4H-silicon carbide, pair made of scandium on the silicon site and vanadium on the silicon site, 4H polytype, charge +1, spin 1/2, on the quasi-cubic site of Si and the quasi-cubic site of Si, about C1 symmetry, nucleus: C with 3 Si at 1.86 to 1.88 Å and 1 Sc at 2.17 Å, with the most spin
functional: PBEsol on HSE06 geometries
isotropic ¹³C hyperfine coupling a: 30.0 MHz
axial ¹³C hyperfine coupling b (A∥ = a + 2b): 29.8 MHz
net spin on the atom (in its Voronoi cell): 0.318 electrons